First-principles data

We ran r²SCAN on TiIr2Pd [P4/mmm] and found that its interband ε2 (0.5 eV) is 23, its interband ε2 (0.75 eV) is 31, its interband ε2 (1 eV) is 35, its interband ε2 (1.25 eV) is 27, its interband ε2 (1.5 eV) is 36 and its interband ε2 (2 eV) is 47.